First-principles data

With WC, we obtain for W substituting for V in wolframite-type InVO4 (space group P2/c) (1 in 4) a calculated widest gap in the density of states around EF of 1.811 eV and a calculated energy gap between occupied and unoccupied states of 0.000 eV. Calculations on monoclinic nickel metasilicate (space group C2/c) with BEEF-vdW (remark: doubtful) yield an electron effective mass m* of 8.49 m_e. With SevenNet-0 (machine-learned potential), we obtain for the (10-11) surface of Sn4SbP2 (space group R-3m) (7.0 Å film) a surface formation energy of 0.20 J/m^2. Calculations on the (100) surface of TaPd2Cu (space group I4/mmm) (7.7 Å film) with DFT (PBEsol) yield a surface formation energy of 2.42 J/m^2. With WC, we obtain for the (010) surface of BaHfSe3 (space group Cmcm) (10.7 Å film) (remark: doubtful: it includes the strain energy of another functional's geometry) a surface formation energy of 0.24 J/m^2. Calculations on silicon-site vanadium in wurtzite-stannite Cu2HgSiS4 (on 1 of 4 sublattice sites) with GW (G₀W₀@r2SCAN) yield a calculated widest gap in the density of states around EF of 0.711 eV and a calculated energy gap between occupied and unoccupied states of 0.711 eV. With HSE06 hybrid DFT, we obtain for magnesium-site indium (InMg) in tetragonal CaMgLaAg intermetallic (space group P4mm) (on 1 of 8 sublattice sites) a substitutional energy of -0.99 eV. With DFT (PBEsol), we obtain for the (100) surface of tetragonal Co2Zn2Ga intermetallic (space group P4/mbm) (5.9 Å slab) a vacuum work function of 4.38 eV.